With PBE, we obtain for CdMg$_2$O$_{16}$W$_4$Zn (#5) (remark: doubtful: it includes the strain energy of another functional's geometry) an excess enthalpy over a mechanical mixture of P2 MgZnW$_2$O$_8$ and P2 MgCdW$_2$O$_8$ of 3.841 meV atom⁻¹.